First-principles data

(0001)-oriented wurtzite-phase ZnO, surface-hydroxylated to 5.6 bridging OH groups/nm², surface Zn atom (bonded to 4 O; 1.3 Å below the adsorbate-free surface's top heavy atom; one of 2 alike) beside intact adsorbed H2O2, 0.92 nm⁻² coverage by HSE06 ΔSCF on r2SCAN+rVV10 geometries (remark: the slab has an unscreened polarization field; the slab's own field lowers the top's lines by roughly 0.2 eV against the substrate's; its calibration, in a metal, may not carry over; at best metastable, as a reacted form is lower; a bond of the surface opens) -> Zn 2p3/2 binding energy (referenced to the vacuum level of the adsorbate-free surface, calibrated to one measured line) 1024.76 eV